Computed values

CaMoNiO6 [Pc] was studied in r2SCAN+U, where its maximum magnetic moment on an individual atom equals 1.67 Bohr magnetons, its saturation magnetic polarisation Js equals 0.00 T and its energy change from FM to the most stable non-FM ordering equals -16 meV per magnetic atom. Within r2SCAN meta-GGA, Si2Y5 [Pnma] (remark: the magnetic order is undecided) is found to have a maximum magnetic moment on an individual atom of 0.21 Bohr magnetons, a saturation magnetic polarisation Js of 0.10 T and a magnitude of the spin polarisation P at the Fermi energy of 9 %.